Calculated properties

compound; symmetry; case; functional; refractive index at 589 nm on HSE06's bands; birefringence at 589 nm on HSE06's bands
Cd2TaNbO6; P3; wavelength: 589; HSE06 hybrid DFT; 2.12; 0.162